First-principles data

Compound; Symmetry; System; Method; Remark; Result
Na₂Bi₂S₃Se; Imm2; -; PET-OMat-S (machine-learned potential); -; lowest optical phonon at the zone centre (negative if imaginary) -112.6 cm⁻¹
Pd2Au; Cmcm; at 8 GPa; r²SCAN+rVV10; -; density of states within about 0.2 eV of the Fermi level 1.097 states/eV per atom
ScInGaN3; P3m1; -1.6% biaxial strain in the (10-10) plane; SCAN; -; calculated smallest direct gap 2.253 eV
Zn2STe; P3m1; -1.5% biaxial strain in the (11-20) plane; DFT (LDA); without LO-TO splitting; top optical phonon 323 cm-1
LuBiAl₂O₆; P4/mmm; 10 GPa; DFT-PBE; without LO-TO splitting; top optical phonon 829 cm-1
Ag₃LiS₂; Ibam; -; DFT-PBEsol; -; mean electron mass 0.30 m_e
LiCu2Zn; P4/mmm; -; DFT-PBE; -; "density of states within about 0.2 eV of the Fermi level 0.293 states/eV per atom; mean Fermi velocity 10.19 10⁵ m/s; shear modulus (Hill average) 34.82 GPa; Young's modulus (Hill average) 91.67 GPa; elastic constant C11 103.4 GPa; elastic constant C12 70.27 GPa"
La₂NiSi₆; Amm2; -; PET-OMat-S (machine-learned potential); without LO-TO splitting; top optical phonon 443 cm-1